Calculated properties

1. 4H-SiC (P63mc), Cu on Si's site, 4H polytype, charge +1, spin 1, on the hexagonal site of Si, about C1 symmetry, nucleus: C with 3 Si at 1.87 to 1.90 Å and 1 Cu at 2.00 Å, 3.3 Å from the atom with the most spin: r²SCAN on HSE06 geometries (remark: in a test radical the isotropic part was over 25% off the all-electron value) isotropic ¹³C hyperfine coupling constant 22.1 MHz, dipolar ¹³C hyperfine coupling constant T (A∥ = a_iso + 2T) 10.8 MHz